Simulation summary

Hg3MgSe2Te2 (space group Cmm2, #35) / evGW0@r2SCAN / theoretical bandgap energy: 0.59 eV
C4H4As8 (space group P21/c, #14), under an applied pressure of 12 GPa / DFT-HSE06 (remark: doubtful: the k-points may have missed a band edge, or a crossing of bands) / theoretical bandgap energy: 0.19 eV
SnMoS2Se2 (space group R3m, #160), under an applied pressure of 3 GPa / DFT (LDA) / theoretical bandgap energy: 0.00 eV
ZnHg2Cd2Se5 (space group I-4m2, #119), [001] axis strained uniaxially by -2% / DFT-HSE06 / theoretical bandgap energy: 0.82 eV
C5H14ClN3 (space group P21/c, #14), under an applied pressure of 2 GPa / PBEsol+D3(BJ) / theoretical bandgap energy: 4.38 eV
C10H6I6N2O2 (space group P-1, #2) / evGW0@PBEsol / theoretical bandgap energy: 2.89 eV
Cd2Nb2O7 (cadmium pyroniobate) (space group C2/m, #12) / DFT-HSE06 / theoretical bandgap energy: 4.90 eV
ZnPd2Fe (space group I4/mmm, #139), udud magnetic order / DFT-HSE06 / theoretical bandgap energy: 0.00 eV
Zn4PbS4Te (space group Imm2, #44) / M05 / theoretical bandgap energy: 2.10 eV
FeBi2TiO6 (space group R3, #146) / DFT-HSE06 (remark: doubtful) / theoretical bandgap energy: 2.39 eV
CuAlW (space group I4mm, #107) / AM05 / theoretical bandgap energy: 0.00 eV
As2SO2 (space group P1, #1) / PBEsol+D3(BJ) / theoretical bandgap energy: 2.47 eV
Ag8Si (space group I4/mmm) / vdW-DF / theoretical bandgap energy: 0.00 eV
HgK4P2 (space group R-3m, #166), ε_biax = +0.5% in the (11-20) plane / DFT (LDA) / theoretical bandgap energy: 1.01 eV
UB2C (space group Pmma) / HISS / theoretical bandgap energy: 0.00 eV; vs expt.: UB2C (β, rhombohedral, R-3m): band gap = 0 eV (a metal, no gap)
TiNb2Ba3O9 (space group P-3m1, #164), under an applied pressure of 10 GPa / rMS-RPBEl / theoretical bandgap energy: 0.00 eV
Ru2CoSb (space group Fm-3m, #225), (111) plane strained biaxially by +3%, remaining dimensions unchanged / DFT-HSE06 / theoretical bandgap energy: 0.00 eV
InIr7 (space group Fm-3m, #225) / DFT-HSE06 / theoretical bandgap energy: 0.00 eV
alpha-nickel molybdate, ε_biax = +1.6% in the (001) plane / HISS / theoretical bandgap energy: 4.93 eV; vs expt.: unstrained NiMoO4 (C2/m): band gap = 2.2 eV
ordered Mg0.5Cd0.5S (space group P3m1, #156), fixed MgZnS2 cell / DFT-HSE06 / theoretical bandgap energy: 3.41 eV
KPN5O2 (space group P21/c) / HSE12 / theoretical bandgap energy: 0.00 eV
Mg2PbSe2Te (space group Immm, #71) / PBE0 / theoretical bandgap energy: 1.68 eV
Al4InP4Sb (space group Imm2, #44) / B1WC / theoretical bandgap energy: 0.94 eV
PNO2F6 (space group C2/m, #12), ε_biax = +2% in the (001) plane / B1WC / theoretical bandgap energy: 5.35 eV